Computed values

* Al(CH3)3 adsorbed on Mo(321) with an Br precoverage of 6.3 nm⁻², 1.11 nm² cell: RPBE//rev-vdW-DF2 (remark: the same calculation in rev-vdW-DF2 missed its lab check on clean surfaces; an adsorbed state may be short-lived) adsorption energy E_ads (negative = bound) 1.34 eV, shift in adsorption energy vs. the clean surface (positive if weaker) 2.63 eV
* O3 adsorbed on Ru(10-15) precovered with 1.8 (EtCp) per nm², 1.69 nm² cell: RPBE//rev-vdW-DF2 (remark: the same calculation in rev-vdW-DF2 missed its lab check on clean surfaces; includes a transfer of charge that depends on the cell, and is probably overstated; an adsorbed state may be short-lived; only a state on top of the layer, and a chemisorbed one may have been missed; it may split as it lands) adsorption energy E_ads (negative = bound) -0.59 eV
* AlH3(N(CH3)3) adsorbed on Al/Sc-terminated Al3Sc(111) precovered with 3.0 (Cp) per nm², 2.03 nm² cell: rev-vdW-DF2 (remark: this method missed its lab check on clean surfaces; the surface itself rearranges; may include a further rebuilding of the surface) adsorption energy E_ads (negative = bound) -1.26 eV
* Ru(C6H6)(chd) adsorbed on Al/Ru-terminated RuAl(110), chd: 1,3-cyclohexadiene: rev-vdW-DF2 (remark: this method missed its lab check) adsorption energy E_ads (negative = bound) -1.12 eV, formation energy with Ru(s), CH4(g) and H2(g) as reference states 12.64 eV
* BCl3 adsorbed on amorphous Ta2O5 with 4.7 OH per nm², coverage 0.79 per nm², intact: HSE06-D3//r2SCAN+rVV10 (remark: not checked against measurements; one small patch, and a learned potential made the glass; the surface is metastable, as it has a lower form) adsorption energy (negative if bound) -1.76 eV
* Cl adatom on F-precovered (12.7 per nm²), Si-terminated IrSi(011) (axes b < a < c), 1.57 nm² cell: optB88-vdW//rev-vdW-DF2 (remark: the same calculation in rev-vdW-DF2 missed its lab check on clean surfaces; the surface itself rearranges; the layer rearranges into a lower form than its reference; an adsorbed state may be short-lived; the search may have missed a lower arrangement of the layer; may include a further rebuilding of the surface; the layer is metastable) adsorption energy E_ads (negative = bound) -1.88 eV, shift in adsorption energy vs. the clean surface (positive if weaker) 1.72 eV
* Rh(CH2CHCH2)(CO)2 on Rh(100): r2SCAN+rVV10//rev-vdW-DF2 (remark: the same calculation in rev-vdW-DF2 missed its lab check) adsorption energy E_ads (negative = bound) -4.36 eV, ΔE_form (ref. Rh(s), CH4(g), H2O(g), H2(g)) 4.25 eV
* CH3 adsorbed on the Co/Si-terminated (100) surface of CoSi precovered with 1.3 iPr-amd per nm², 1.56 nm² cell, iPr-amd: N,N'-diisopropylacetamidinate: r2SCAN+rVV10//rev-vdW-DF2 (remark: the same calculation in rev-vdW-DF2 missed its lab check on clean surfaces; the slab's lower magnetic state isn't used) adsorption energy E_ads (negative = bound) -2.16 eV